Calculated properties

Ge3Si3N8 (space group C2), +3% shear strain between [010] and [001] by PET-OMAD-S (machine-learned potential) -> E(ε) − E(0) 5.066 meV per atom, shear stress component 5.190 GPa
zinc-blende boron phosphide (space group F-43m, no. 216), +1.5% biaxial strain in the (001) plane by r²SCAN+D3(BJ)-ATM -> E(ε) − E(0) 6.483 meV per atom, mean in-plane stress σ∥ (positive = tensile) 5.841 GPa
InGaSeTe (space group Fmmm, no. 69), +2.25% biaxial strain in the (001) plane, other dimensions held by PET-MAD-S 1.6 (machine-learned potential) -> E(ε) − E(0) 5.375 meV per atom, mean in-plane stress σ∥ (positive = tensile) 1.262 GPa
ZnTe (space group F-43m), -1% biaxial strain in the (001) plane by SevenNet-0 (machine-learned potential) -> E(ε) − E(0) 0.851 meV per atom, mean in-plane stress σ∥ (positive = tensile) -0.463 GPa